At the r2SCAN level, D022 niobium trialuminide (space group I4/mmm, No. 139) (remark: metallic, and in good metals electrons carry most of the heat) shows a Pugh's ratio B/G of 1.19, a longitudinal sound velocity v$_L$ of 7.95 km s⁻¹, a speed of sound (transverse waves) of 5.01 km s⁻¹, an average speed of sound of 5.51 km s⁻¹, a θ$_D$ of 655 K and an amorphous limit of the lattice thermal conductivity of 1.6 W/mK.
According to r2SCAN, Na2S2O3 (space group P21/c) has a Pugh's ratio B/G of 1.92, a longitudinal sound velocity v$_L$ of 4.59 km s⁻¹, a speed of sound (transverse waves) of 2.54 km s⁻¹, an average speed of sound of 2.83 km s⁻¹, a θ$_D$ of 338 K and an amorphous limit of the lattice thermal conductivity of 0.86 W/mK.
According to r2SCAN, LaY$_2$S$_3$ (space group Immm, No. 71) (remark: metallic, and in good metals electrons carry most of the heat) has a Pugh's ratio B/G of 2.10, a longitudinal sound velocity v$_L$ of 5.51 km s⁻¹, a speed of sound (transverse waves) of 2.97 km s⁻¹, an average speed of sound of 3.32 km s⁻¹, a θ$_D$ of 350 K and an amorphous limit of the lattice thermal conductivity of 0.80 W/mK.
At the r²SCAN+rVV10 level, LaZn$_2$Sb$_2$ (space group P$\bar{3}$m1, No. 164) (remark: metallic, and in good metals electrons carry most of the heat) shows a Pugh's ratio B/G of 2.67, a longitudinal sound velocity v$_L$ of 3.74 km s⁻¹, a speed of sound (transverse waves) of 1.87 km s⁻¹, an average speed of sound of 2.10 km s⁻¹, a θ$_D$ of 211 K and an amorphous limit of the lattice thermal conductivity of 0.47 W/mK.